Calculated properties

According to rev-vdW-DF2, the reaction AlHCl* → AlH* + Cl* on W(110) (remark: this method puts whole depositions too far uphill) has a reaction energy relative to isolated adsorbed species, without coadsorbate interactions of 0.02 eV. At the r²SCAN+rVV10//rev-vdW-DF2 level, Ir–I bond scission of IrI* to Ir* + I* over Ir(111) (remark: this method puts whole depositions too far uphill) shows a reaction energy relative to isolated adsorbed species, without coadsorbate interactions of 0.11 eV. At the r²SCAN on r²SCAN+rVV10 geometries level, the reaction Si-CH3 + H2 → Si-H + CH4 of one molecule with one Si-CH3 bond in organosilicate glass (SiCOH) with one methyl group to each Si (modelled as Si22C22O33H66) (lowest found in a search over such bonds) (remark: the same calculation in r2SCAN+rVV10 missed its lab check on reaction energies; the glass is a bond-switching model) shows an E(reacted glass) + E(gas-phase by-product) − E(pristine glass) − E(gas-phase reactant) of -0.30 eV. According to RPBE//rev-vdW-DF2, the dissociation of adsorbed H2 into 2 H adatoms on Rh(111) with CH2CHCH2 preadsorbed at 2.0 nm⁻² (simulation cell of 1.01 nm² in the surface plane) (remark: not checked against measurements; it may split as it lands) has a reaction energy relative to isolated adsorbed species, without coadsorbate interactions of -0.58 eV. At the r²SCAN+rVV10//rev-vdW-DF2 level, *C2H6 → *C2H5 + *H over Pt(111) (remark: not checked against measurements) shows a reaction energy relative to isolated adsorbed species, without coadsorbate interactions of -0.37 eV. According to optB88-vdW//rev-vdW-DF2, the reaction Ti(CH3)Cl2* → TiCl2* + CH3* on Si-terminated C54-TiSi2(111) (remark: this method puts whole depositions too far uphill; a pose that displaces a surface atom is lower) has a reaction energy relative to isolated adsorbed species, without coadsorbate interactions of -0.49 eV. At the ωB97M-V//r²SCAN+rVV10 level, the reaction O-H* + HfCl4 → O-HfCl3* + HCl on 4H-SiC(0001), with one OH on each top Si atom (0.98 nm² cell) (remark: not checked against measurements; on the hexagonally stacked one of this polytype's two terraces) shows an energy of the adsorbed products relative to the separated reactants of -1.57 eV, a reaction energy including product desorption, relative to the separated reactants of -1.20 eV and an E_des of the gaseous product of 0.37 eV. According to RPBE//rev-vdW-DF2, cyclo[CH(O)CH2CH2CHCHCH2CH2CH]_ad + O_ad → cyclo[CCH2CH2CH(O)CHCH2CH2CH]_ad + OH_ad on the (0001) surface of Ru (remark: not checked against measurements) has a reaction energy relative to isolated adsorbed species, without coadsorbate interactions of 0.30 eV. According to RPBE//rev-vdW-DF2, the reaction Mo(C6H6)* → Mo* + C6H6* on Si-terminated tetragonal MoSi2(112) (remark: this method puts whole depositions too far uphill) has a reaction energy relative to isolated adsorbed species, without coadsorbate interactions of 1.64 eV. At the optB88-vdW//rev-vdW-DF2 level, cyclo[CCH(O)CHCHCHCH]* + * → cyclo[CCH(O)CCHCHCH]* + H* over Mo(111) (remark: not checked against measurements) shows a reaction energy relative to isolated adsorbed species, without coadsorbate interactions of -0.15 eV. At the r²SCAN+rVV10//rev-vdW-DF2 level, *CH3C(CH)OH → *CH3C(C)OH + *H over Cu(111) (remark: not checked against measurements) shows a reaction energy relative to isolated adsorbed species, without coadsorbate interactions of 0.15 eV. At the r²SCAN+rVV10 level, the reaction Si-O + H2O → Si-OH + H-O of one molecule with one Si-O bond in amorphous Si28B6P4O75 (BPSG, 3 B : 2 P : 14 Si) (attack on the Si of an SiO4 unit at one 1.62 Å bond chosen for a low saddle point, leaving O shared by 2 Si with a bridging angle of 133°) (remark: this method missed its lab check on reaction energies; the glass is a bond-switching model) shows an E(product) − E(empty glass) − E(free molecule) of -0.58 eV. At the r²SCAN+rVV10//rev-vdW-DF2 level, the surface step Al(CH2CHCH2)(N(CH3)2)* → Al(CH2CHCH2)* + N(CH3)2* on the Al/Ni-terminated NiAl(110) surface (remark: this method puts whole depositions too far uphill) shows a reaction energy relative to isolated adsorbed species, without coadsorbate interactions of 0.84 eV. According to r²SCAN+rVV10, the etch step (*Si)SiCl3 + *Si-Cl → *Si-*Si + SiCl4(g), where the two that stay were already bonded before the step (SiCl4 leaving, with a neighbour's Cl; once the site has reacted with 2 HCl) on Si(111) with a full layer of Cl, one on each top Si atom (lateral cell area of 1.15 nm²) (remark: this method missed its lab check on desorption; includes the strain of a crowded layer) has a ΔEr for forming the separated products of 0.02 eV. According to r²SCAN+rVV10, the reaction [C4H9S]* + Hf(NMe2)4 → NMe2* + [C4H9S]Hf(NMe2)3 (Hf(NMe2)4 = tetrakis(dimethylamido)hafnium) at a full inhibitor layer of butanethiol (bound by BuSH + OH* → C4H9S* + H2O; 2.7 per nm²), less one molecule per cell, on amorphous TiO2 with 4.1 OH/nm² (lateral cell area: 1.46 nm²) (remark: not checked against measurements; one patch of a glass that a learned potential made) has a reaction energy including product desorption, relative to the separated reactants of -0.06 eV. At the r²SCAN+rVV10//rev-vdW-DF2 level, the reaction Si2Cl6* → SiCl2SiCl3* + Cl* on Si-terminated CoSi2(111) (remark: not checked against measurements) shows a reaction energy relative to isolated adsorbed species, without coadsorbate interactions of -1.08 eV. At the optB88-vdW//rev-vdW-DF2 level, the reaction SiH2N(C(CH3)(NCH3))(CH3)* → SiHN(C(CH3)(NCH3))(CH3)* + H* on Sc/Si-terminated ScSi(010) (axes c < a < b) (remark: not checked against measurements; the program warned about an electronic state) shows a reaction energy relative to isolated adsorbed species, without coadsorbate interactions of -0.23 eV. At the RPBE//rev-vdW-DF2 level, the elementary step *RhCl(PF3)2 + *SiH3 → *Rh(PF3)2 + *SiH3Cl on the Si-terminated RhSi(011) surface (MnP structure, b < a < c) (remark: this method puts whole depositions too far uphill) shows a reaction energy relative to isolated adsorbed species, without coadsorbate interactions of 0.67 eV. According to r²SCAN+rVV10, the reaction O-H* + AlH3(NMe3) → O-AlH2(NMe3)* + H2 (AlH3(NMe3) = trihydrido(trimethylamine)aluminium) on methylated amorphous SiO2 with 2.8 Si-CH3/nm² and 1.4 OH/nm² (model of SiOCH) (lateral cell area: 1.45 nm²) (remark: not checked against measurements; one patch of a glass that a learned potential made; the slab may have a lower form) has an energy of the adsorbed products relative to the separated reactants of -2.01 eV, a reaction energy including product desorption, relative to the separated reactants of -1.98 eV and an E_des of the gaseous product of 0.04 eV. According to PBE0-D3(BJ) on r²SCAN+rVV10 geometries, the reaction Si-O + H2O → Si-OH + H-O of one molecule with one Si-O bond in H-free amorphous silicon oxycarbide with 9 at.% C (Si42C10O64 model) (single typical site: bond length 1.63 Å, Si under attack with 3 O and 1 C neighbors, departing O with 2 Si neighbors and a bond angle of 139°) (remark: the same calculation in r2SCAN+rVV10 missed its lab check on reaction energies; the glass is a bond-switching model; other bonds change too) has an E(product) − E(empty glass) − E(free molecule) of 0.37 eV. At the rev-vdW-DF2 on r²SCAN+rVV10 geometries level, the reaction Ge-O + HF → Ge-F + H-O of one molecule with one Ge-O bond in a-GeO2 (at one 1.76 Å bond picked as typical, with the attacked Ge bonded to O at 1.74, O at 1.76, O at 1.76 and O at 1.77 Å, and the leaving O to 2 Ge at an angle of 126° to the bond) (remark: the same calculation in r2SCAN+rVV10 missed its lab check on reaction energies; a learned potential made the glass; the attacked bond doesn't fully break) shows an E(product) − E(empty glass) − E(free molecule) of 0.11 eV. At the r²SCAN+rVV10 level, the reaction [C4H9S]* + Ru(EtCp)2 → EtCp* + [C4H9S]Ru(EtCp) (Ru(EtCp)2 = bis(ethylcyclopentadienyl)ruthenium) at a full inhibitor layer of butanethiol (bound by BuSH + OH* → C4H9S* + H2O; 3.1 per nm²), less one molecule per cell, on amorphous Ta2O5 with 4.7 OH/nm² (lateral cell area: 1.27 nm²) (remark: not checked against measurements; one patch of a glass that a learned potential made; the slab has a lower form) shows a reaction energy including product desorption, relative to the separated reactants of 1.36 eV. According to rev-vdW-DF2, the loss of CH3 from AlH(CH3)2* to give AlH(CH3)* + CH3* on Al-terminated θ-CuAl2(001) already covered by 6.8 CH3 per nm² (simulation cell of 1.46 nm² in the surface plane) (remark: this method puts whole depositions too far uphill; the surface itself rearranges; the layer rearranges into a higher form than its reference, and a lower one may exist) has a reaction energy relative to isolated adsorbed species, without coadsorbate interactions of 0.19 eV. At the optB88-vdW//rev-vdW-DF2 level, the reaction Si2* → 2 Si* on Si-terminated IrSi(011) (axes b < a < c) (remark: not checked against measurements) shows a reaction energy relative to isolated adsorbed species, without coadsorbate interactions of -0.26 eV. According to r²SCAN+rVV10//rev-vdW-DF2, the reaction CHNH* → CNH* + H* on Hf/N-terminated HfN(100) (remark: not checked against measurements; the program warned about an electronic state) has a reaction energy relative to isolated adsorbed species, without coadsorbate interactions of 0.33 eV. According to r²SCAN+rVV10//rev-vdW-DF2, *BHCl2 → *BHCl + *Cl over Co(0001) (remark: not checked against measurements) has a reaction energy relative to isolated adsorbed species, without coadsorbate interactions of -0.49 eV. At the RPBE//rev-vdW-DF2 level, the reaction Al(CH3)2Cl* + TiBr4* → Al(CH3)2BrCl* + TiBr3* on Al-terminated γ-TiAl(110) (remark: this method puts whole depositions too far uphill; may include the slab's own magnetism) shows a reaction energy relative to isolated adsorbed species, without coadsorbate interactions of -0.01 eV. At the optB88-vdW//rev-vdW-DF2 level, the decomposition of adsorbed cyclo[C(CH2CH3)(SiH2)CHCHCHCH] to surface-bound ethylcyclopentadienyl and SiH2 on the ruthenium/silicon-terminated (110) face of CsCl-structured RuSi (remark: not checked against measurements) shows a reaction energy relative to isolated adsorbed species, without coadsorbate interactions of 0.26 eV. At the optB88-vdW//rev-vdW-DF2 level, Ti(NH3)Cl(ads) → Ti(NH2)Cl(ads) + H(ads) on TiN(100) with mixed N/Ti termination (remark: this method puts whole depositions too far uphill) shows a reaction energy relative to isolated adsorbed species, without coadsorbate interactions of -0.92 eV. According to optB88-vdW//rev-vdW-DF2, the reaction Ta(NH3)Br* → Ta(NH2)Br* + H* on N-terminated ε-TaN(10-11) (remark: this method puts whole depositions too far uphill) has a reaction energy relative to isolated adsorbed species, without coadsorbate interactions of -1.55 eV. According to RPBE//r²SCAN+rVV10, the reaction H* + H* → H2(g) (recombinative desorption) at neighbouring atoms of two dimers in one row (Si-H and Si-H) on otherwise bare Si(001)-(2×1) with one Sb atom immediately beneath the site (2.36 nm² slab cell) (remark: not checked against measurements) has a ΔE to the non-interacting products (reaction energy) of 1.63 eV, a pre-desorption reaction energy (to adsorbed products) of 1.64 eV and a desorption energy of the gas-phase product of -0.01 eV. At the HSE06-D3(BJ)//r²SCAN+rVV10 level, the reaction AsH3 → AsH2* + H* (opening one of the surface's Si-Ge bonds) on Si0.5Ge0.5(100)-(2×1), with one H on each dimer atom (1.22 nm² cell) (remark: not checked against measurements; one random arrangement of the alloy) shows an energy of the adsorbed products relative to the separated reactants of -0.56 eV.